Calculated properties

With r2SCAN, we obtain for Y2FeCrO6 in P21/c a shear modulus of 97 GPa and a Young's modulus (Y) of 250 GPa.

Calculations on Dy3Ni4Si4 in Immm with r2SCAN yield a shear modulus of 56 GPa and a Young's modulus (Y) of 146 GPa.

With r2SCAN, we obtain for ordered Hf0.5Ti0.5O2 in P21212 a shear modulus of 90 GPa and a Young's modulus (Y) of 238 GPa.

With r2SCAN, we obtain for Co2Ca2Cl in P63/mmc a shear modulus of 24 GPa and a Young's modulus (Y) of 63 GPa.

Calculations on GdCu2 in P6/mmm with r2SCAN yield a shear modulus of 23 GPa and a Young's modulus (Y) of 63 GPa.

With LDA, we obtain for Li2Mg2Cu in R-3m a shear modulus of 25 GPa and a Young's modulus (Y) of 63 GPa.

Calculations on GaCa3N3 in P63/m with r2SCAN yield a shear modulus of 57 GPa and a Young's modulus (Y) of 140 GPa.

With PBEsol, we obtain for GaZr3C2 in P63/mmc a shear modulus of 110 GPa and a Young's modulus (Y) of 268 GPa.

With r2SCAN, we obtain for Ti4NH in I41md a shear modulus of 78 GPa and a Young's modulus (Y) of 201 GPa.

With r2SCAN+rVV10, we obtain for Ag2GeSe2S in Cmc21 a shear modulus of 13 GPa and a Young's modulus (Y) of 35 GPa.

With r2SCAN+rVV10, we obtain for strontium zinc oxide (SrZnO2) in Pnma a shear modulus of 55 GPa and a Young's modulus (Y) of 141 GPa.

Calculations on Zn5CuZr in P4/mmm with r2SCAN yield a shear modulus of 56 GPa and a Young's modulus (Y) of 142 GPa.